Ga2AlAsSb2 (#44) by r2SCAN meta-GGA => mh* (harmonic average over directions) 0.112 m₀
CdHgZn2S4 (#156) by DFT (PBE) => mh* (harmonic average over directions) 0.353 m₀
Cu6BrCl5 (#157) by GFN1-xTB (tight binding) => mh* (harmonic average over directions) 2.606 m₀, polycrystalline shear modulus in the Voigt-Reuss-Hill approximation 12.26 GPa, VRH-averaged elastic modulus E 34.37 GPa, highest phonon frequency at q = 0 for the cell used in the calculation 252.4 cm^-1, ΔH_mix relative to CuCl (P63mc) and CuBr (P63mc) -2.463 meV per atom, Poisson's ratio (Hill) 0.401
InGa3B2P6 (#5) by DFT (PBEsol) => mh* (harmonic average over directions) 0.295 m₀, polycrystalline shear modulus in the Voigt-Reuss-Hill approximation 64.22 GPa, VRH-averaged elastic modulus E 158.9 GPa, highest phonon frequency at q = 0 for the cell used in the calculation 676.5 cm^-1, Poisson's ratio (Hill) 0.237, empirically predicted hardness HV 9.697 GPa